Calculated properties

* Sr2H3Br (space group No. 164): r2SCAN+D3(BJ) (remark: without LO-TO splitting) ω_max(Γ) 1034 cm⁻¹
* In2PAs (space group No. 160), under biaxial strain of +3% in the (0001) plane: DFT (PBEsol) lowest q = 0 optical phonon frequency ν_opt (minus sign if imaginary) 37.23 cm⁻¹
* NbMo2Se2Te4 (space group No. 156), under biaxial strain of -4.5% in the (0001) plane: r2SCAN meta-GGA average DOS within approximately ±0.2 eV of the Fermi level 0.436 states/eV per atom
* NaAlAsH (space group No. 186): WC atomic volume 19 Å^3/atom